{"formula": "CH3OH(ads) → CH2OH(ads) + H(ads) on Mo(110) at an O precoverage of 8.0 nm⁻²", "case": "surface cell area 1.12 nm²", "xc": "RPBE//rev-vdW-DF2", "remark": "any barrier to entering the layer is left out", "energy of the transition state relative to the gas-phase reactant [eV]": 1.23}
{"formula": "the reaction Al(C2H5)2(acac)* → Al(C2H5)2* + acac* on Al/Cu-terminated η2-CuAl(001) (axes b < c < a)", "case": "acac: acetylacetonate", "xc": "harmonic transition-state theory on RPBE//rev-vdW-DF2", "remark": "no saddle, and the path may rise further", "log10 of the forward rate constant in s⁻¹ (200 °C)": 2.1, "log10 of the forward rate constant in s⁻¹ (300 °C)": 4.2, "log10 of the forward rate constant in s⁻¹ (400 °C)": 5.7, "log10 of the backward rate constant in s⁻¹ (300 °C, per site at unit coverages)": 4.5, "log10 of the reaction probability per collision from the gas (300 °C)": -14.2}
{"formula": "Pca2₁ HfO2 with 6.25% Ba on cation sites, compensated by vacancies on 3.12% of O sites", "case": "(111) epitaxial film, biaxial strain of +2%, alloy modelled by one Hf30Ba2O62 SQS, spatially uniform switching by oxygen transit through the metal planes, via Pbcm", "xc": "DFT-LDA", "remark": "not checked against measurements", "switching barrier [meV per formula unit]": 149.1, "energy of the reversed state relative to the start, with the dopants left in place [meV per formula unit]": 8.1, "spontaneous polarization (half the charge switched along c) [μC/cm²]": 71.0}
{"formula": "N vacancy near the interface of Si3N4 deposited on the polar faces of GaN", "case": "interface 2: N-polar GaN(000-1) against Si3N4, site 0.8 Å into GaN with 3 Ga and 1 Si neighbours", "xc": "HSE", "remark": "one site in one model", "net spin moment (charge state -1) [μB]": 0.00, "shortest distance across the vacancy, Si-Ga (charge state -1) [Å]": 2.53}
{"formula": "Si-N bond breaking by aqueous N(CH3)4⁺/OH⁻ etchant in the Si nitride model cluster Si(NHSiH3)F2-NHSiH3", "case": "with 3 extra water molecules treated explicitly, 1 mol L⁻¹ preassembled etchant, via an associative pathway", "xc": "ωB97M-V/SMD//B3LYP-D4", "remark": "this method missed its lab check; the change with temperature is unreliable; ωB97M-V's Si-N barriers are far below those from measured etch rates", "Gibbs energy barrier at 80 °C (largest rise from the reactants or any minimum reached first) [kJ/mol]": 52.5, "log10 of the Eyring rate per bond in s⁻¹ (80 °C, 1 mol/L of preassociated etchant)": 5.1}
{"formula": "5-atom Zn cluster on Ru(0001) covered by a full monolayer of H in fcc hollow sites", "case": "lowest-energy isomer identified, without surface reaction", "xc": "GGA-PBEsol", "remark": "the same calculation in r2SCAN+rVV10 missed its lab check; a larger cell may hold a lower, longer shape", "binding energy per atom against isolated adatoms (positive if bound) [eV]": 0.51, "energy to detach one atom as an isolated adatom [eV]": 0.67, "energy per atom relative to the bulk metal [eV]": 0.39, "binding energy per atom against free atoms (positive if bound) [eV]": 1.20}
{"formula": "Mg on the Co site at the CSL interface between Si-terminated CoSi2(111) and Ru(0001)", "case": "solute coverage 1 atom per 0.86 nm², 7:13 coincidence cell, 5.2° rotation, Ru strained 2% and 2%", "xc": "r²SCAN", "remark": "not checked against measurements; an idealized interface, with no sites tried inside the Ru; the conductor would break within itself first", "free-surface segregation energy from its most stable form, off the lattice sites beside an empty Co site, in bulk CoSi2 (negative if bound) (solute on the CoSi2 fracture surface) [eV]": -2.85}
{"formula": "second intermediate in the aqueous cleavage of the Si-Si bond of SiF3-SiF3 (a cluster model of silicon) by HF", "case": "3 further explicit waters, etchant at 1 mol/L, associative path; at this point: with the bond broken and a new group on the center", "xc": "ωB97M-V/SMD//B3LYP-D4", "intrinsic atomic orbital charge on the central Si [e]": 2.17, "intrinsic atomic orbital charge on the leaving Si [e]": 1.13}
{"formula": "bixbyite In2O3", "sg": "Ia-3", "case": "F_{i}-Zn_{In} complex, charge -1, spin 1/2, on the In site with 6 O at a mean 2.18 Å, about C1 symmetry, nucleus: In with 6 O at 2.11 to 2.24 Å, 3.53 Å from the atom with the most spin", "xc": "DD-PBE0 on HSE06 geometries", "quadrupole coupling eQVzz/h of ¹¹⁵In [MHz]": 127, "net spin on the atom (in its Voronoi cell) [electrons]": -0.001}
{"formula": "InGaZnO4 (R3m) containing 1.4×10²¹ cm⁻³ of Ce_Zn defects (11.1% of Zn sites)", "case": "crystalline, separate Ga and Zn layers, periodic dopants (q = 0), undoped r2SCAN cell, w/o SOC", "xc": "TASK on r²SCAN geometries", "remark": "not checked against measurements", "mean energy of the lowest majority-spin Ce f level in the conduction band (above the valence band edge) [eV]": 3.91, "bottom of the lowest majority-spin Ce f level in the conduction band (above the valence band edge) [eV]": 3.91, "top of the lowest majority-spin Ce f level in the conduction band (above the valence band edge) [eV]": 3.91, "filling of the lowest majority-spin Ce f level in the conduction band [%]": 93, "share on Ce of the lowest majority-spin Ce f level in the conduction band [%]": 98}
{"formula": "N_3≡P configuration, P substituting for the dangling-bond Si, near the interface of Si3N4 on the polar Al0.25Ga0.75N faces", "case": "5.1 Å deep in a-Si3N4 on N-face Al0.25Ga0.75N (000-1), interface 2", "xc": "HISS", "remark": "one site in one model; a metastable level in HSE06; a nearby site is lower; a lower state of another sort isn't counted; the same calculation in HSE06 missed its lab check", "transition level above valence band of Al0.25Ga0.75N (+1/0) [eV]": 1.58}
{"formula": "pristine tantalum (110) substrate", "case": "surface Ta atom (bonded to 2 H and 10 Ta, and to 2 C of the adsorbate; 0.2 Å above the adsorbate-free surface's top heavy atom) beside reacted MgCp2 (split into C10H8Mg (on Ta) and 2 × H (on Ta)), coverage = 0.81/nm2", "xc": "r²SCAN on r²SCAN+rVV10 geometries", "remark": "other products may be lower", "Bader charge of Ta (ground state) [e]": 0.62, "Bader charge of Ta (with the core hole, counting its charge) [e]": -0.07}
{"formula": "pristine copper (111) substrate", "case": "surface Cu atom (bonded to 9 Cu, and to O of the adsorbate; 0.1 Å above the adsorbate-free surface's top heavy atom; one of 3 alike) beside intact adsorbed HO2, coverage = 1.14/nm2", "xc": "RPBE ΔSCF on r²SCAN+rVV10 geometries", "remark": "at best metastable, as a reacted form is lower", "core-level Cu 2p3/2 binding energy (from the Fermi level, calibrated to one measured line) [eV]": 932.44, "core-level Cu 2p3/2 binding-energy shift (relative to the substrate's own line) [eV]": -0.37}
{"formula": "amorphous In-Ga mixed oxide with a molar In-to-Ga ratio of 1:1", "case": "O atom (neighbours Ga at 1.84 Å (which has 4 O), In at 2.03 Å (6 O), In at 2.08 Å (5 O); 2.5 Å from the defect) at interstitial H (charge -1; as H on metal; nearest metals In at 1.8 Å, In at 2.2 Å, In at 2.5 Å, Ga at 3.0 Å and Ga at 3.2 Å)", "xc": "LAK on r²SCAN geometries", "remark": "such values missed their lab check; a learned potential made the glass; usually not the lowest form at this charge", "quadrupole coupling C_Q of ¹⁷O [MHz]": 3.38, "field-gradient asymmetry η": 0.67}
{"formula": "gas-phase reaction of Ta((CH3)3CN)(N(CH3)2)3 with SiH4 giving Ta((CH3)3CN)(N(CH3)2)2(SiH3) and HN(CH3)2", "xc": "ωB97X-D3(BJ)", "reaction entropy at 298 K and 1 bar [J/(mol K)]": 49.8}
{"formula": "hydroxylated hexagonal La2O3(0001), with 10.0 OH per nm²", "case": "N atom (in C8H20N2OTa; bonded to 2 C and Ta) of the adsorbed product of the step O-Ta(NtBu)(NEt2)2* + H2O → O-Ta(NtBu)(NEt2)(OH)* + HNEt2 (earlier: Ta(NtBu)(NEt2)3 binds at O-H and loses NEt2 as HNEt2), coverage 0.83 per nm²", "xc": "r²SCAN ΔSCF on r²SCAN+rVV10 geometries", "remark": "not checked against measurements; one of several forms of this termination; the surface is metastable, as it has a lower form; the product may have lower forms; a little less sure, as it converged slowly", "core-level N 1s binding-energy shift (relative to N bonded to 2 C and Ta in gaseous Ta(NtBu)(NEt2)3) [eV]": -1.44, "final-state (screening) part of the N 1s shift (relative to N bonded to 2 C and Ta in gaseous Ta(NtBu)(NEt2)3) [eV]": -0.67}
{"formula": "a single Pd adatom at a B step (with a triangular microfacet) of Ir(111)", "xc": "RPBE", "remark": "the same calculation in r2SCAN+rVV10 missed its lab check on barriers", "hopping barrier on the upper terrace [eV]": 0.182, "hopping barrier along the step's foot [eV]": 0.551, "barrier for descending the step by a hop, from its upper edge [eV]": 0.460, "Ehrlich-Schwoebel barrier by a hop (descent saddle less terrace saddle) [eV]": 0.197}
{"formula": "a-InGaZnO (In:Ga:Zn = 1:2:1)", "case": "Ga atom (bonded to 4 O; 2.58 Å from the defect) at interstitial H (charge -1; as a hydroxyl; nearest metals Zn at 2.5 Å, Zn at 2.5 Å, Ga at 2.6 Å, Ga at 2.6 Å and Ga at 2.9 Å)", "xc": "HSE06 on r²SCAN geometries", "remark": "such values missed their lab check; a learned potential made the glass; metals trap two of the electrons, and in HSE06 such forms are almost never as stable as charge +1; includes a lasting rearrangement of the glass", "quadrupole coupling C_Q of ⁷¹Ga [MHz]": 30.2}
{"formula": "the reaction Co(CH3CH(CH2)NC(CH3)NCH(CH3)CH3)(iPr-amd)* → Co(iPr-amd)* + CH3CH(CH2)NC(CH3)NCH(CH3)CH3* on Co(0001)", "case": "iPr-amd: N,N'-diisopropylacetamidinate", "xc": "harmonic transition-state theory on r²SCAN+rVV10//rev-vdW-DF2", "remark": "the same calculation in rev-vdW-DF2 missed its lab check on barriers; the barrier may be far too high, as the path may not begin at the reactant's lowest pose", "log10 of the backward rate constant in s⁻¹ (300 °C, per site at unit coverages)": 5.9}
{"formula": "gas-phase dissociation Rh(iPr-amd)(C2H4)⁺ → Rh(iPr-amd)⁺ + C2H4", "case": "iPr-amd: N,N'-diisopropylacetamidinato", "xc": "ωB97M-V//ωB97X-D3(BJ)", "remark": "not checked against measurements", "dissociation energy at 0 K [eV]": 1.57}
{"formula": "aqueous-phase addition reaction [MoO4]²⁻ + C6H6O → [MoO3(C6H5O)(OH)]²⁻", "case": "ligand, in any protonation state: phenolate", "xc": "DLPNO-CCSD(T)/CBS//B3LYP-D4 plus ωB97M-V/SMD solvation with no outer waters", "remark": "not checked against measurements, and ωB97M-V/SMD's mean absolute error on binding constants is 9.3 log units", "log10 of the equilibrium constant at 25 °C": -6.3}
{"formula": "diffusion of the pair of substitutional As and a vacancy on Si sites along the (211) twin boundary in C11b WSi2", "xc": "GGA-PBEsol", "remark": "not checked against measurements", "segregation energy from the same defect in bulk WSi2 (negative if bound) [eV]": -0.87}
{"formula": "aqueous YF2(H2O)-OY(OH)2(H2O) + H2O2 reaction (Y–O cleaved, etchant O–O bond preserved, Y2O3 cluster model)", "case": "1 M etchant, 3 extra explicit solvent waters, competing path to the lowest found, bond from metal to incoming group forms first", "xc": "ωB97M-V/SMD//B3LYP-D4", "remark": "this method missed its lab check; the metal has fewer neighbors than in many solids, so may react far more easily than its film; the metal may hold too few waters; ωB97M-V's barriers on metals are below measured ones; forms with a further bridge, which can be much lower, were left out", "Gibbs energy barrier at 25 °C (largest rise from the reactants or any minimum reached first) [kJ/mol]": 49.3}
{"formula": "a-InGaZnO (In:Ga:Zn = 2:1:3)", "case": "O atom (bonded to 1 In and 2 Ga; 3.46 Å from the defect) at an O vacancy (charge +2; the missing O was bonded to 2 In and 1 Zn; nearest metals In at 2.3 Å, In at 2.5 Å, Zn at 2.8 Å, Ga at 2.9 Å and Ga at 3.0 Å)", "xc": "r²SCAN", "remark": "not checked against measurements; a learned potential made the glass; without the cell's charged background, about 0.2 eV higher per unit of positive charge; with the core hole its sign may differ", "initial-state O 1s binding-energy shift (relative to its element's mean in the defect-free film) [eV]": 0.39, "initial-state O 1s binding-energy shift (relative to the same atom without the defect) [eV]": -0.07}